DFT results

Formula & Space group & Theory & Result \\
\hline
Li$_5$PaS$_5$ (lithium protactinium sulfide) & C2/m & r2SCAN shifted to the HSE06 gap & refractive index at 589 nm in a direction 29° from the a axis 2.34; index of refraction at 589 nm for light polarized 49° from the c-axis 2.37; refractive index along the b axis at 589 nm 2.39 \\
NaMo$_2$O$_2$Cl$_6$ & C2/m & r2SCAN+U+rVV10 & Mo 4d projected DOS at the Fermi level (states/eV per Mo atom) 0.68; O 2p projected DOS at the Fermi level (states/eV per O atom) 0.11; Cl 3p projected DOS at the Fermi level (states/eV per Cl atom) 0.14 \\
intermetallic ZrNbZn$_{17}$ & R3m & r2SCAN & Zn–Zn nearest-neighbor distance 2.44 Å; shortest Nb–Zn distance 2.88 Å; shortest Zr–Zn distance 3.01 Å \\
Ba$_2$Ir$_3$PdSb$_4$ (barium iridium palladium antimonide) & P$\bar{4}$m2 & r2SCAN & unscreened intraband plasma energy 3.67 eV; minimum principal-axis bare plasma energy ħω_p,min 2.36 eV; ħω of the lowest plasmon 12.86 eV; −ε′/ε″ (633 nm) 0.29; fraction of incident sunlight absorbed by an opaque specimen 45 %; daylight transmittance of a 10 nm film 46 % \\